At the DFT (r2SCAN) level, MnP-type WP in Pnma shows a maximum first-shell bond length around phosphorus of 2.808 Å. At the DFT (r2SCAN) level, In6PSb5 in C222 shows a maximum first-shell bond length around phosphorus of 2.613 Å. At the DFT (r2SCAN) level, orthorhombic Nb4AsP3 in Pmm2 ((001) in-plane biaxial strain of -4.5%) shows a maximum first-shell bond length around phosphorus of 2.525 Å and a (001) out-of-plane strain of 4.815 %. According to DFT (r2SCAN), monoclinic molybdenum phosphide MoP2 in C2/m ((001) in-plane biaxial strain of +1.5%) has a maximum first-shell bond length around phosphorus of 2.760 Å and a (001) out-of-plane strain of -0.933 %. At the DFT (r2SCAN) level, orthorhombic mercury phosphide HgP2 in Pna2_1 (+0.75% uniaxial strain parallel to [001]) shows a maximum first-shell bond length around phosphorus of 2.567 Å and an average strain perpendicular to the loading direction of -0.233 %. According to r²SCAN+D3(BJ), P in Amm2 (+1% biaxial strain in the (001) plane) has a maximum first-shell bond length around phosphorus of 2.330 Å and a (001) out-of-plane strain of -0.601 %. At the DFT (r2SCAN) level, Ga2Al2PAs3 in Fmm2 shows a maximum first-shell bond length around phosphorus of 2.383 Å. At the hybrid DFT (HSE06) level, orthorhombic KAu2PSe4 in I222 (1.5 GPa) shows a maximum first-shell bond length around phosphorus of 2.225 Å and a change in cell volume of -8.821 %.